compound  method  remark  solute segregation energy from the preferred site in bulk aluminum (negative for binding) [eV]
Si diffusion along the Σ13 (510)[001] symmetric tilt grain boundary in fcc Al  RPBE  the same calculation in r2SCAN missed its lab check  -0.33